According to r2SCAN+rVV10 with HSE06 band edges, a tetragonal HfSiO$_{4}$(101)/tetragonal MgSiAs$_{2}$(110) heterostructure has a valence offset (film less substrate) of -3.85 eV and a conduction offset (film less substrate) of 1.68 eV.